DFT (r2SCAN) gives a (001) slab of Al1 O5 Ti2 (Cmcm, no. 63) (thickness t = 14.5 Å) a mean distance to the closest neighbouring atom of 1.857 Å, a slab thickness between the outermost nuclei of 12.44 Å and a smallest interatomic separation of 1.719 Å. DFT-PBEsol gives a (001) slab of TiSe2 (titanium diselenide) (roughly 8 Å in thickness, outermost Se sites occupied by S) a mean distance to the closest neighbouring atom of 2.354 Å, an out-of-plane distance between the outermost atoms of 5.063 Å and a distance from a substituted site to the nearest host atom in the film of 2.307 Å.